Formula, Symmetry, System, Method, Result, experiment
thorium germanide (Th2Ge), No. 140, -, r²SCAN, volume 28 Å^3/atom, -
barium germanide (BaGe), No. 63, -, PBEsol with the coupling to phonons, Sommerfeld coefficient 1.89 mJ/(mol K²), -
HfSiTe, No. 129, -, r²SCAN, phonon-limited resistivity at 300 K along the most conductive direction (r2SCAN) 10.96 micro-ohm cm, -
NH4OF5, No. 5, -, optB86b-vdW, magnetization M 0.0 μB/atom, -
normal spinel Mg2TiO4, -, temperature: 300, Boltzmann equation in r²SCAN, "avg. lattice thermal conductivity (LTC) at 300 K with the r2SCAN meta-GGA 28.2 W/(m K); smallest principal value of the lattice thermal conductivity tensor at 300 K from the Boltzmann transport equation with r²SCAN 28.19 W/(m K); max/min LTC anisotropy at 300 K (DFT-r2SCAN + BTE) 1.00; mean relative spectral width of the phonon modes at 300 K from Boltzmann transport theory at the r²SCAN level 0.9 %; off-diagonal fraction κOD/κL at 300 K (BTE, r2SCAN) 2 %", -
lead iodide (PbI2), No. 51, -, HSE, calculated electronic band gap 1.1 eV, "PbI2 (hexagonal, P-3m1): band gap 2.32 eV (298 K)"
Ca3In2N3, I4/mmm, -, r²SCAN+rVV10, formation enthalpy -0.7 eV per atom, -
IBrCl2, No. 2, -, HSE, calculated minimum direct energy gap 2.39 eV, -